compound, system, functional, remark, result
clean Ir(111), "band of the antisymmetric Si-F stretch of F bonded to Si (the lower in wavenumber of 2 such; one mode per cell) at the reacting site before the step F* + SiF3* → SiF4 (earlier: SiF4 dissociates at its bond to F), 1.0 nm² surface cell", r2SCAN+rVV10, -, mean length of the stretching bonds 1.592 Å; Cartesian force constant between the bond's two atoms (along the bond) 29.0 eV/Å²
bare Mo(110), "band of the symmetric Mo-N stretch of NH bonded to three Mo (one mode per cell) at the reacting site after the step NH2* → NH* + H* (earlier: NH2 is adsorbed alone), 1.1 nm² cell", rev-vdW-DF2, the product may have lower forms, mean length of the stretching bonds 2.104 Å
"Si(100)-(2×1), with one H on each dimer atom", "band of the antisymmetric Mo-Cl stretch of Cl bonded to Mo (mixed with the motion of the slab's own bonds; 2 modes per cell) at the reacting site after the step Si-H* + MoOCl4 → Si-MoOCl3* + HCl, 1.2 nm² cell", PBEsol, the product may have lower forms, mean length of the stretching bonds 2.291 Å
low-cristobalite SiO2(101) (single-silanol coverage: 4.9 nm⁻²), "band of the O-H stretch of OH bonded to Hf and Si (one mode per cell) at the reacting site before the step O-Hf(OMe)3* → O-HfH(OMe)2* + H2C=O (earlier: Hf(OMe)4 monomer binds at O-H and loses OMe as MeOH), 1.6 nm² surface cell", rev-vdW-DF2, -, mean length of the stretching bonds 0.980 Å
clean Co(0001), "band of the Mo-O stretch of O bonded to two Co and Mo (one mode per cell) at the reacting site after the step MoO2Cl2 → MoO2Cl* + Cl*, 0.8 nm² surface cell", rev-vdW-DF2, the product may have lower forms, mean length of the stretching bonds 1.843 Å
clean Rh(111), "band of the C-H stretch of CH bonded to two C and Co (5 modes per cell) at the reacting site after the step CoCp(CO)2 → Co(C5H5)(CO)* + CO*, 1.0 nm² surface cell", rev-vdW-DF2, the product may have lower forms, mean length of the stretching bonds 1.089 Å
β-phase Si3N4 (0001) surface with areal densities of 6.0 NH2/nm² and 6.0 NH/nm², "band of the symmetric N-H stretch of weakly hydrogen-bonded NH2 bonded to Si (one mode per cell) at the reacting site after the step N-H* + N-HfCl3* → (N)2HfCl2* + HCl (earlier: HfCl4 binds at N-H and loses Cl as HCl), 1.5 nm² surface cell", rev-vdW-DF2, the product may have lower forms, mean length of the stretching bonds 1.017 Å
amorphous InGaZnO4 with 6.9 OH per nm², "band of the symmetric Si-Cl stretch of Cl bonded to Si (mixed with the Si-Si stretch of Si bonded to three Cl and Si; the highest in wavenumber of 3 such; one mode per cell) at the reacting site before the step O-H* + O-Si(SiCl3)Cl2* → (O)2Si(SiCl3)Cl* + HCl (earlier: Si2Cl6 binds at O-H and loses Cl as HCl; SiCl3 = trichlorosilyl), 1.2 nm² cell", rev-vdW-DF2, "one small patch, and a learned potential made the glass", mean length of the stretching bonds 2.067 Å
clean W(110), "band of the antisymmetric Mo-Cl stretch of Cl bonded to Mo and W (one mode per cell) at the reacting site before the step MoCl4* → MoCl3* + Cl* (earlier: MoCl5 dissociates at its bond to Cl), 1.1 nm² surface cell", rev-vdW-DF2, -, mean length of the stretching bonds 2.439 Å
"Ru(0001)-(2×2)-O (hcp hollow, 1/4 ML)", "band of the symmetric C-H stretch of CH3 bonded to C (one mode per cell) at the reacting site after the step Pt(MeCp)Me3 → Pt(MeCp)Me2* + Me*, 1.0 nm² surface cell", r2SCAN+rVV10, the product may have lower forms, mean length of the stretching bonds 1.094 Å; Cartesian force constant between the bond's two atoms (along the bond) 29.6 eV/Å²
"hydroxylated α-Al2O3(0001), with 15.3 bridging OH per nm²", "band of the antisymmetric Hf-O stretch of O bonded to two Al and Hf (mixed with the skeletal bend at Al bonded to six O; the higher in wavenumber of 2 such; one mode per cell) at the reacting site after the step O-H* + (O)2HfCl2* → (O)3HfCl* + HCl (earlier: HfCl4 binds at O-H and loses Cl as HCl, then the grafted group loses Cl as HCl to another O-H), 1.4 nm² cell", rev-vdW-DF2, the product may have lower forms, mean length of the stretching bonds 1.920 Å
"hydroxylated monoclinic HfO2(-111), with 2.3 terminal OH and 2.3 bridging OH per nm²", "band of the Hf-O stretch of OH bonded to Hf (one mode per cell) at the reacting site after the step O-H* + O-Hf(OH)3* → (O)2Hf(OH)2* + H2O (earlier: HfCl4 binds at O-H and loses Cl as HCl, then H2O replaces the grafted group's Cl with OH, releasing HCl (three times)), 1.3 nm² cell", PBEsol, the product may have lower forms, mean length of the stretching bonds 1.934 Å
clean GaN(10-10), "band of the antisymmetric Ga-N stretch of N bonded to three Ga and Hf (mixed with the symmetric Hf-N stretch of N bonded to three Ga and Hf; the highest in wavenumber of 3 such; one mode per cell) at the reacting site after the step HfCl4 → HfCl3* + Cl*, 1.0 nm² surface cell", r2SCAN+rVV10, the product may have lower forms, mean length of the stretching bonds 1.994 Å; Cartesian force constant between the bond's two atoms (along the bond) 5.4 eV/Å²; share of the named motion in the band 51 %
AlN(10-10) with OH and H coadsorbed one per site on all first-layer Al and N atoms respectively, "band of the Al-O stretch of OH bonded to Al and Mo (one mode per cell) at the reacting site after the step O-H* + MoO2Cl2 → O-MoO2Cl* + HCl, 0.9 nm² surface cell", r2SCAN+rVV10, the product may have lower forms, mean length of the stretching bonds 1.751 Å; Cartesian force constant between the bond's two atoms (along the bond) 17.0 eV/Å²